Computed values

At the revPBE level, GeHfO8TiZr [Pm, no. 6] (remark: doubtful: it includes the strain energy of another functional's geometry) shows an alloy formation enthalpy from the Pm parent compounds ZrTi2GeO8 and ZrHf2GeO8 of 6.596 meV per atom.